[GW (G0W0 from r2SCAN)] 4H-ZnS, +1% (11-20) biaxial strain: calculated minimum direct band gap = 3.406 eV, median optical transition energy E_med = 7.628 eV; vs experimental value: unstrained ZnS (4H, P63mc): band gap 3.85 eV
[r2SCAN] wurtzite ZnSe [P63mc]: calculated minimum direct band gap = 1.918 eV; vs experimental value: band gap 2.8 eV (wurtzite, 300 K, direct)